Computed values

Q: What does r²SCAN give for Be-doped rocksalt Al0.67Sc0.33N with 18.8% cation substitution and charge-compensating vacancies on 6.25% of the nitrogen sites (fully relaxed, single Al23Sc16Be9N45 SQS) (remark: the same calculation in r2SCAN+rVV10 missed its lab check)?
A: The energy relative to the wurtzite phase is 109.5 meV per formula unit.

Q: What does HSE06 on r²SCAN+rVV10 geometries give for ZB Al0.83Sc0.17N containing 50% gallium (cation basis) (fully relaxed, single Ga24Al16Sc8N48 SQS) (remark: not checked against measurements)?
A: The energy relative to the wurtzite phase is 51.8 meV per formula unit.

Q: What does r²SCAN give for vacancy-compensated Mg-doped zinc-blende GaN (12.5% of cation sites substituted, 4.17% of N sites vacant) (fully relaxed, single Ga42Mg6N46 SQS) (remark: not checked against measurements)?
A: The energy relative to the wurtzite phase is 28.8 meV per formula unit.

Q: What does r²SCAN+rVV10 give for beryllium-substituted bulk Al0.67Sc0.33N in the graphite-like hexagonal phase (sheets held planar, 12.5% of cations substituted, compensated by removing 4.17% of the nitrogen) (fully relaxed, single Al26Sc16Be6N46 SQS) (remark: not checked against measurements)?
A: The energy relative to the wurtzite phase is 104.7 meV per formula unit.

Q: What does r²SCAN+rVV10 give for h-BN-like bulk AlN (layers kept flat) with 4.17% cation-site Mg and 4.17% anion-site O substitution (fully relaxed, single Al46Mg2N46O2 SQS) (remark: not checked against measurements)?
A: The energy relative to the wurtzite phase is 193.8 meV per formula unit.

Q: What does r²SCAN give for lanthanum-doped AlN, hexagonal BN-like polymorph with planarity enforced, 4.17% cation-site doping (fully relaxed, single Al46La2N48 SQS) (remark: not checked against measurements)?
A: The energy relative to the wurtzite phase is 276.7 meV per formula unit.

Task: estimate the r²SCAN result for layered hexagonal (held flat) AlN with Ca on 25% of the cation sites and Zr on 25% of the cation sites (stress-free, one quasi-random Al24Ca12Zr12N48 cell) (remark: not checked against measurements).
Answer: energy relative to the wurtzite phase 117.2 meV per formula unit

Task: estimate the LDA result for ZB Al0.83Sc0.17N containing 16.7% yttrium (cation basis) (fully relaxed, single Al32Sc8Y8N48 SQS) (remark: not checked against measurements).
Answer: energy relative to the wurtzite phase 105.1 meV per formula unit

Q: What does HSE06 on r²SCAN+rVV10 geometries give for zinc blende GaN co-doped with 16.7% Ca and 8.33% Ta on the cation sites (fully relaxed, single Ga36Ca8Ta4N48 SQS) (remark: not checked against measurements)?
A: The energy relative to the wurtzite phase is 95.6 meV per formula unit.

Q: What does PBEsol give for layered hexagonal GaN with Hf donors on 12.5% of the cation sublattice and compensating metal-site vacancies on 4.17% of it, flat layers imposed (fully relaxed, single Ga40Hf6N48 SQS) (remark: not checked against measurements)?
A: The energy relative to the wurtzite phase is 287.6 meV per formula unit.

Task: estimate the HSE06 on r²SCAN+rVV10 geometries result for Zn/Si co-doped rocksalt AlN with 4.17% Zn and 4.17% Si on the cation sites (fully relaxed, single Al44Zn2Si2N48 SQS) (remark: the same calculation in r2SCAN+rVV10 missed its lab check).
Answer: energy relative to the wurtzite phase 352.0 meV per formula unit

Q: What does r²SCAN+rVV10 give for zinc blende GaN co-doped with 4.17% Mg and 4.17% Ti on the cation sites (fully relaxed, single Ga44Mg2Ti2N48 SQS) (remark: not checked against measurements)?
A: The energy relative to the wurtzite phase is 25.0 meV per formula unit.

Task: estimate the r²SCAN result for rock salt Al0.83Sc0.17N with Lu on 16.7% of the cation sites (stress-free, one quasi-random Al32Sc8Lu8N48 cell) (remark: the same calculation in r2SCAN+rVV10 missed its lab check).
Answer: energy relative to the wurtzite phase 214.0 meV per formula unit

Q: What does r²SCAN+rVV10 give for zinc blende AlN co-doped with 4.17% Li and 8.33% Ti on the cation sites (fully relaxed, single Al42Ti4Li2N48 SQS) (remark: not checked against measurements)?
A: The energy relative to the wurtzite phase is 82.9 meV per formula unit.

Q: What does LDA give for Sc-substituted GaN in the rocksalt structure (Sc cation-site fraction 25%) (fully relaxed, single Ga36Sc12N48 SQS) (remark: the same calculation in r2SCAN+rVV10 missed its lab check)?
A: The energy relative to the wurtzite phase is 429.3 meV per formula unit.

Task: estimate the HSE06 on r²SCAN+rVV10 geometries result for La-substituted Al0.75Sc0.25N in the rocksalt structure (La cation-site fraction 8.33%) (fully relaxed, single Al32Sc12La4N48 SQS) (remark: the same calculation in r2SCAN+rVV10 missed its lab check).
Answer: energy relative to the wurtzite phase 290.3 meV per formula unit

Task: estimate the LDA result for zinc blende GaN co-doped with 8.33% Ca and 8.33% Zr on the cation sites (fully relaxed, single Ga40Ca4Zr4N48 SQS) (remark: not checked against measurements).
Answer: energy relative to the wurtzite phase 28.2 meV per formula unit

Task: estimate the LDA result for Mg-substituted ZnO in the rocksalt structure (Mg cation-site fraction 33.3%) (fully relaxed, single Zn32Mg16O48 SQS) (remark: the same calculation in r2SCAN+rVV10 missed its lab check).
Answer: energy relative to the wurtzite phase 50.8 meV per formula unit

Task: estimate the r²SCAN+rVV10 result for GaN in the sodium chloride structure with Zn occupying 4.17% of the cation positions and O occupying 4.17% of the anion positions (fully relaxed, single Ga46Zn2N46O2 SQS) (remark: this method missed its lab check).
Answer: energy relative to the wurtzite phase 847.3 meV per formula unit

Q: What does r²SCAN+rVV10 give for Zn/Ta co-doped rocksalt AlN with 16.7% Zn and 8.33% Ta on the cation sites (fully relaxed, single Al36Zn8Ta4N48 SQS) (remark: this method missed its lab check)?
A: The energy relative to the wurtzite phase is 329.7 meV per formula unit.

Q: What does r²SCAN give for layered hexagonal GaN (constrained planar) with 16.7% of the cations replaced by Sc in complete columns along the c axis (unstrained Ga40Sc8N48 supercell) (remark: not checked against measurements)?
A: The energy relative to the wurtzite phase is 353.6 meV per formula unit.

Q: What does PBEsol give for cubic rocksalt (B1) Al0.67Sc0.33N doped with silicon on 12.5% of the cation sites, charge-balanced by vacancies on 4.17% of the cation sites (fully relaxed, single Al24Sc16Si6N48 SQS) (remark: the same calculation in r2SCAN+rVV10 missed its lab check)?
A: The energy relative to the wurtzite phase is 80.6 meV per formula unit.

Q: What does LDA give for erbium-doped AlN, hexagonal BN-like polymorph with planarity enforced, 50% cation-site doping (fully relaxed, single Al24Er24N48 SQS) (remark: not checked against measurements)?
A: The energy relative to the wurtzite phase is 106.9 meV per formula unit.

Task: estimate the LDA result for sphalerite-structure AlN substituted with oxygen on 12.5% of the anion sites and compensating metal vacancies on 4.17% of the cation sites (unstrained Al46N42O6 supercell) (remark: not checked against measurements).
Answer: energy relative to the wurtzite phase 48.5 meV per formula unit

Q: What does LDA give for boron-doped AlN, hexagonal BN-like polymorph with planarity enforced, 12.5% cation-site doping (fully relaxed, single Al42B6N48 SQS) (remark: not checked against measurements)?
A: The energy relative to the wurtzite phase is 274.2 meV per formula unit.

Task: estimate the PBEsol result for zinc blende AlN with In on 25% of the cation sites (stress-free, one quasi-random Al36In12N48 cell) (remark: not checked against measurements).
Answer: energy relative to the wurtzite phase -59.8 meV per formula unit

Q: What does r²SCAN give for layered hexagonal AlN alloyed with B and Y (12.5% and 12.5% of the cation sublattice, respectively), flat layers imposed (fully relaxed, single Al36B6Y6N48 SQS) (remark: not checked against measurements)?
A: The energy relative to the wurtzite phase is 283.1 meV per formula unit.

Task: estimate the r²SCAN result for zinc blende AlN co-doped with 4.17% Be and 4.17% Hf on the cation sites (fully relaxed, single Al44Be2Hf2N48 SQS) (remark: not checked against measurements).
Answer: energy relative to the wurtzite phase 62.2 meV per formula unit

Task: estimate the r²SCAN+rVV10 result for boron-doped Al0.75Sc0.25N, hexagonal BN-like polymorph with planarity enforced, 4.17% cation-site doping (fully relaxed, single Al34Sc12B2N48 SQS) (remark: not checked against measurements).
Answer: energy relative to the wurtzite phase 127.7 meV per formula unit

Q: What does r²SCAN give for In-substituted Al0.75Sc0.25N in the rocksalt structure (In cation-site fraction 8.33%) (fully relaxed, single Al32Sc12In4N48 SQS) (remark: the same calculation in r2SCAN+rVV10 missed its lab check)?
A: The energy relative to the wurtzite phase is 261.0 meV per formula unit.

Task: estimate the HSE06 on r²SCAN+rVV10 geometries result for ZB Ga0.75Sc0.25N containing 2.08% lutetium (cation basis) (fully relaxed, single Ga35Sc12LuN48 SQS) (remark: not checked against measurements).
Answer: energy relative to the wurtzite phase 62.0 meV per formula unit

Task: estimate the HSE06 on r²SCAN+rVV10 geometries result for ZB ZnO containing 4.17% calcium (cation basis) (fully relaxed, single Zn46Ca2O48 SQS) (remark: not checked against measurements).
Answer: energy relative to the wurtzite phase 25.3 meV per formula unit